DFT results

With PBEsol+D3(BJ), we obtain for AlGaPSb (space group #160) a density of states within about 0.4 eV of the Fermi level of 0.053 states/eV per atom.
With r²SCAN+rVV10, we obtain for NbTiZrN₃ (space group #44) a density of states within about 0.4 eV of the Fermi level of 0.389 states/eV per atom.
Calculations on VMoSSe₃ (space group #156) ((0001) biaxial strain, ε∥ = -1%) with rev-vdW-DF2 yield a density of states within about 0.4 eV of the Fermi level of 0.383 states/eV per atom, a spin polarisation near the Fermi level of -19.16 % and a largest spin moment on one atom of 0.673 μB.
Calculations on Al₂CuAg (space group #99) with rSCAN yield a density of states within about 0.4 eV of the Fermi level of 0.344 states/eV per atom.
With GGA-PBE, we obtain for the neutral Ni vacancy (next to 1 Ge and 2 Si) in Ni₂Sr₂SiGe (space group #25) (24 atoms/cell) a density of states within about 0.4 eV of the Fermi level of 0.775 states/eV per atom.
Calculations on Nb₃Ta₂N₅ (space group #187) with GGA-PBEsol yield a density of states within about 0.4 eV of the Fermi level of 0.101 states/eV per atom.
With vdW-DF-cx, we obtain for Ga6N3AsP2 (space group P31m) a density of states within about 0.4 eV of the Fermi level of 0.099 states/eV per atom.
Calculations on neutral interstitial Ti in titanium (space group #225) (36 atoms/cell) with r²SCAN yield a density of states within about 0.4 eV of the Fermi level of 1.514 states/eV per atom.
With GGA-PBEsol, we obtain for Ga at the Al position in AlRuTi₂ (space group #123) (12.5% Ga substitution) (remark: doubtful: the average over energy may be far from the value at the Fermi level itself, and can even change the other way) a density of states within about 0.4 eV of the Fermi level of 0.813 states/eV per atom.
Calculations on P at the S position in a sheet of tantalum disulfide (on 1 of 24 sublattice sites) with GGA-PBEsol yield a density of states within about 0.4 eV of the Fermi level of 0.430 states/eV per atom.
Calculations on YAl4 (space group Imma) with r²SCAN yield a density of states within about 0.4 eV of the Fermi level of 0.276 states/eV per atom.
With r²SCAN, we obtain for calcium diantimonide (space group #11) a density of states within about 0.4 eV of the Fermi level of 0.200 states/eV per atom.
Calculations on TiBaGe (space group #129) ((001) biaxial strain, ε∥ = -1.6%) with RPBE yield a density of states within about 0.4 eV of the Fermi level of 1.168 states/eV per atom.
With GGA-PBE, we obtain for Hf at the Ti position (3-fold site) in Ti₈C₅ (space group #166) (on 1 of 16 sublattice sites) (remark: doubtful: the average over energy may be far from the value at the Fermi level itself, and can even change the other way) a density of states within about 0.4 eV of the Fermi level of 0.510 states/eV per atom.
Calculations on a (100) slab of PdPtSi₂ (space group #31) (slab thickness = 7.1 Å) with GGA-PBEsol yield a density of states within about 0.4 eV of the Fermi level of 0.411 states/eV per atom.
With GGA-PBE, we obtain for Zr at the Ta position in TaTiSr₂O₆ (space group #87) (on 1 of 4 sublattice sites) a density of states within about 0.4 eV of the Fermi level of 0.193 states/eV per atom.